First-principles data

[r²SCAN+D4] Zn2HgMg2Se5 (No. 119), point defect P_Se (next to 4 Mg), 1 of 25 replaced (remark: doubtful): net magnetic moment of the simulation cell (spin only) = 0.491 μ_B, maximum site-projected spin moment = 0.169 μ_B